{"compound": "cubic W", "space_group": "Im-3m", "system": "S replacing W at a ⟨100⟩ dislocation of edge character, Burgers vector b = ⟨100⟩, ξ = ⟨011⟩, glide on (011), linear defect density of 1 per 8.9 Å", "method": "DFT (PBEsol)", "d_NN(S) in the bulk [Å]": 2.49, "Lowdin charge of S, bulk [e]": 0.04}
{"compound": "cubic Ta", "space_group": "Im-3m", "system": "S_Ta at the 1/2⟨111⟩ edge dislocation, 1/2⟨111⟩(110) slip system, dislocation line along ⟨112⟩, one defect every 8.0 Å along the dislocation", "method": "DFT (PBEsol)", "d_NN(S) at the dislocation core [Å]": 2.42, "Löwdin charge on S at the dislocation core [e]": 0.08, "separation between the most favourable binding site and the centre of the dislocation core [Å]": 1.6, "excess Voronoi volume of the lowest-energy site, evaluated in the undecorated dislocation core [%]": -3.3}